Calculated properties

At the PET-MAD-S 1.6 (machine-learned potential) level, the point defect Pb_Sb in calcium antimonide Ca5Sb3 (P63/mcm) (1/12 substitution) shows a substitution energy of 1.06 eV.
At the LDA (VWN) level, intermetallic Zr2MoRh (Fm-3m) (remark: doubtful) shows a density of states within about 0.4 eV of the Fermi level of 0.875 states/eV per atom.
According to HSE06, HfTiIr4Ga2 (Cmmm) has a bulk modulus of 249 GPa.
At the LDA level, the vanadium selenide V3Se4 (P63/m) shows a density of states within about 0.4 eV of the Fermi level of 0.679 states/eV per atom.
According to HSEsol, a (001)-oriented intermetallic FeAl3 surface (P42/mnm) (12.6 Å thick) has a calculated band gap of 0.51 eV.
At the EAM (force field) level, a (110)-oriented intermetallic Fe7Co surface (Fmmm) (4.0 Å thick) shows a surface energy of 1.35 J/m2.
At the EAM (force field) level, the (010) surface of WPt2 (Immm) (7.9 Å film) shows a surface energy of 2.15 J/m2.
According to PBEsol, the (110) surface of FeIr8 (I4/mmm) (11.4 Å film) has a density of states within about 0.2 eV of the Fermi level of 1.094 states/eV per atom, a spin polarisation near the Fermi level of 4.98 % and a largest spin moment on one atom of 2.090 μB.
According to HSE06, the strontium tin sulfide SrSnS3 (R-3) has a calculated band gap of 2.57 eV.
At the r²SCAN+SOC level, the (010) surface plane of cesium thallium copper chloride CsTlCu2Cl4 (I222) (7.9 Å thick) (remark: doubtful: it includes the strain energy of another functional's geometry) shows a surface energy of 0.11 J/m2.
According to HSE06, the (110) surface of MnFeNiGa (F-43m) (4.0 Å film) has a density of states within about 0.2 eV of the Fermi level of 0.324 states/eV per atom, a spin polarisation near the Fermi level of 23.98 % and a largest spin moment on one atom of 4.265 μB.
According to N12, Co4Hf2SiGe3 (Amm2) has a volume of 13.6 Å³/atom.